| Crystal | Symmetry | Theory | Crystallographic density D_x [g/cc] | Mean nearest-neighbor separation [Å] | Lattice constant a [Å] | Lattice constant b [Å] | Unit-cell edge length c [Å] | ∠(a, c) of the conventional cell [deg] |
|---|---|---|---|---|---|---|---|---|
| In₂GeSiO₇ | Cm | PBE | 5.168 | 1.775 | 6.721 | 8.863 | 4.889 | 102.5 |